* InSiTe2S (space group C2), at 0.5 GPa: rVV10 volume 28.7 Å³/atom
* chalcopyrite MgSiN2 (space group I-42d), +2% biaxial strain in the (001) plane: DFT (LDA) volume 10.5 Å³/atom
* BeZn3S2Se2 (space group Cmm2), biaxially strained by +1% in the (001) plane: DFT-r2SCAN volume 19.9 Å³/atom
* InB5Sb6 (space group P3m1): DFT-PBEsol volume 20.3 Å³/atom